{"compound": "a-SiO2 (4.1 OH/nm²)", "system": "reaction O-H* + MoO2Cl2 → O-MoO2Cl* + HCl at a full inhibitor layer of bis(dimethylamino)dimethylsilane (bound by SiMe2(NMe2)2 + H* → SiC4H12N* + C2H7N; 2.1 per nm²), less one molecule per cell,, A = 1.45 nm² per cell", "method": "HSE06-D3(BJ)//r²SCAN+rVV10", "remark": "not checked against measurements; one patch of a glass that a learned potential made; the reference layer relaxed to a lower form; the slab has a lower form", "E(adsorbed products) − E(separated reactants) [eV]": -0.07, "reaction energy between isolated reactants and isolated products [eV]": 0.20}
{"compound": "the reaction CCHC(C)CHCHCC* → CCHCCHCHCC* + C* on Ru(0001)", "method": "r²SCAN+rVV10//rev-vdW-DF2", "remark": "not checked against measurements", "reaction energy E_rxn, non-interacting separate adsorbates [eV]": -0.14}
{"compound": "the reaction BH3* + Br* → BH2* + HBr* on Mo(111)", "method": "optB88-vdW//rev-vdW-DF2", "remark": "not checked against measurements", "reaction energy E_rxn, non-interacting separate adsorbates [eV]": 2.28}
{"compound": "surface reaction SiCl(CH3)2_ads → Si(CH3)2_ads + Cl_ads on single-crystal W(110)", "method": "r²SCAN+rVV10//rev-vdW-DF2", "remark": "not checked against measurements", "reaction energy E_rxn, non-interacting separate adsorbates [eV]": -0.87}
{"compound": "elementary reaction chain-C6* → CCCCC* + C* over Ir(211)", "system": "chain-C6: a chain of bare carbon atoms", "method": "RPBE//rev-vdW-DF2", "remark": "not checked against measurements", "reaction energy E_rxn, non-interacting separate adsorbates [eV]": -0.82}
{"compound": "reaction RhCl(CO)2* + Al* → Rh(CO)2* + AlCl* on the Rh(111) surface", "method": "RPBE//rev-vdW-DF2", "remark": "this method puts whole depositions too far uphill", "reaction energy E_rxn, non-interacting separate adsorbates [eV]": -1.11}
{"compound": "Si0.5Ge0.5(100)(2×1) with one H per dimer atom", "system": "etch step (*Ge)2(*SiH)GeH + H(g) → (*Ge)(*SiH)GeH2 + *Ge• (H• breaking the Ge-Ge back bond), surface area of 1.22 nm² per cell", "method": "rev-vdW-DF2//r²SCAN+rVV10", "remark": "not checked against measurements; one random arrangement of the alloy", "reaction energy relative to the separated reactants [eV]": -1.19}
{"compound": "decomposition of adsorbed COOH to adsorbed CO and adsorbed OH on the Pt(111) surface", "method": "RPBE//rev-vdW-DF2", "remark": "not checked against measurements", "reaction energy E_rxn, non-interacting separate adsorbates [eV]": 0.21}
{"compound": "bond-breaking step that turns adsorbed C2H2 into adsorbed CHC plus hydrogen adatom on N/Ti-terminated TiN(100)", "method": "rev-vdW-DF2", "remark": "not checked against measurements", "reaction energy E_rxn, non-interacting separate adsorbates [eV]": 0.50}
{"compound": "the reaction CNH2* → NH2* + C* on Si-terminated NiSi2(111)", "method": "rev-vdW-DF2", "remark": "not checked against measurements", "reaction energy E_rxn, non-interacting separate adsorbates [eV]": -0.07}
{"compound": "CH3C(C)CH2* → CH3C(C)CH* + H* on the Al-terminated Al3Ti(110) surface", "method": "RPBE//rev-vdW-DF2", "remark": "not checked against measurements", "reaction energy E_rxn, non-interacting separate adsorbates [eV]": 0.13}
{"compound": "a-Al2O3 (7.2 OH/nm²)", "system": "reaction C2H3O2* + H2O → AcOH + OH* at a full inhibitor layer of acetic acid (bound by AcOH + OH* → C2H3O2* + H2O; 5.4 per nm²), A = 1.11 nm² per cell", "method": "optB88-vdW//r²SCAN+rVV10", "remark": "r2SCAN+rVV10 missed its lab check on layers' densities and losses; one patch of a glass that a learned potential made; the slab has a lower form", "E(adsorbed products) − E(separated reactants) [eV]": 0.38, "reaction energy between isolated reactants and isolated products [eV]": 1.13, "byproduct desorption energy, E_des [eV]": 0.74}
{"compound": "Cu2O(100) slab with 5.6 bridge-bonded OH per nm² (native Cu oxide model)", "system": "reaction HfCp(OMe)3 → Hf(C5H5)(OMe)2* + OMe* (with one of the surface's OH pulled off it and onto the Hf, so that the unit has no bond to the surface; HfCp(OMe)3 = (cyclopentadienyl)trimethoxohafnium), A = 1.43 nm² per cell", "method": "optB88-vdW//r²SCAN+rVV10", "remark": "not checked against measurements; a product has no bond to the surface, and might desorb", "E(adsorbed products) − E(separated reactants) [eV]": -1.23}
{"compound": "Si(100)-(2×1):Cl with one Cl on each dimer atom", "system": "etch step (*Si)2(*SiCl)Si• + IF5(g) → (*Si)2(*SiCl)SiF + IF4(g) (the dangling bond taking F from IF5), surface area of 1.18 nm² per cell", "method": "r²SCAN+rVV10", "remark": "not checked against measurements; its electronic state is in doubt", "reaction energy from the separated reactants to the adsorbed products, before desorption [eV]": -2.07, "reaction energy of the product desorption step [eV]": 0.36}